The (110) face of SrZnTi₂O₆ (strontium zinc titanium oxide) in C2/c, #15 (terminated by O over Sr) was studied in r2SCAN meta-GGA, where its isotropic surface stress f (tensile positive) equals 0.6 N/m.
Within r2SCAN meta-GGA, monoclinic Co₂NiSe₄ (001) (terminated by half a plane of Se over half a plane of Ni, half a plane of Se and Co) is found to have an isotropic surface stress f (tensile positive) of 1.1 N/m.